monoclinic PbSn₃Au₂Sr₃ [Cm, no. 8] | SOGGA | average volume per atom 28.0 A^3/atom